Computed values

Calculations on SnO2 (P6222, no. 180) with DFT (r2SCAN) yield an electron effective mass of 0.37 electron masses. Experimentally, SnO2 (P42/mnm) has an electron mass of 0.3 m_e (density-of-states).

With DFT (PBEsol), we obtain for CrZn3As2Cl2 (Cmm2, no. 35) ([010], [001] shear strain component = +4.5%) a calculated band gap of 0.0 eV.

With PET-OMat-S (machine-learned potential), we obtain for MgPb (Pmma, no. 51) a volume of 26 Å³ per atom.

Calculations on δ-MoN (P63mc, no. 186) (biaxial ε∥ = -1%, (0001) plane) with DFT (PBE) yield a lattice constant a of 5.696 Å, a lattice constant c of 5.694 Å, a density of 9.131 g/cm³, a mean distance to the nearest neighbour of 2.144 Å, a shortest distance from N to its first shell of neighbours of 2.127 Å and a longest distance from N to its first shell of neighbours of 2.223 Å. Measurements on unstrained MoN (hexagonal) find a density of 9.18 g/cm³ (theoretical (full) density). Measurements on unstrained MoN (hexagonal, N superlattice, P63mc) find a = 5.725, c = 5.608 Å.